{"formula": "LaIr4B4", "sg": "P42/n", "case": "(001) surface, 4.0 Å film", "xc": "HSE06 hybrid DFT", "remark": "doubtful: it includes the strain energy of another functional's geometry", "specific surface energy [J m-2]": 2.1}